compound  system  theory  remark  result
Ge substituting for one Ni atom 4.0 Å beneath the (111) surface of ferromagnetic Ni  -  RPBE on rescaled rev-vdW-DF2 geometries  the same calculation in rev-vdW-DF2 missed its lab check on pure metals  substitution energy (Ge taken from solid Ge, Ni returned to ferromagnetic solid Ni) -0.74 eV
ligand-exchange pathway from GaF3 + SiH2Cl2 to GaClF2 + SiH2ClF in the gas phase  -  transition-state theory with Eckart tunneling on ωB97M-V//ωB97X-D3(BJ)  not checked against measurements; overstated, as the saddle lies below the reactants  log10 of the rate constant in cm³ molecule⁻¹ s⁻¹ (100 °C, high-pressure limit) -10.1; log10 of the rate constant in cm³ molecule⁻¹ s⁻¹ (200 °C, high-pressure limit) -10.9; log10 of the rate constant in cm³ molecule⁻¹ s⁻¹ (300 °C, high-pressure limit) -11.4; log10 of the rate constant in cm³ molecule⁻¹ s⁻¹ (400 °C, high-pressure limit) -11.8
cleavage of hydrogen from surface-bound CH3CH(CH3)NH, with CH3CH(CH3)N and H both staying adsorbed, on θ-CuAl2(001) terminated by aluminum  -  harmonic transition-state theory on RPBE//rev-vdW-DF2  -  log10 of the forward rate constant in s⁻¹ (200 °C) 1.1; log10 of the forward rate constant in s⁻¹ (300 °C) 3.2; log10 of the forward rate constant in s⁻¹ (400 °C) 4.7; log10 of the backward rate constant in s⁻¹ (300 °C, per site at unit coverages) 0.7
wurtzite GaN with Mg on 25% of the cation sites and Zr on 25% of the cation sites  stress-free, one quasi-random Ga24Mg12Zr12N48 cell  DFT (PBEsol)  not checked against measurements  longitudinal sound speed along c at open circuit 6.39 km/s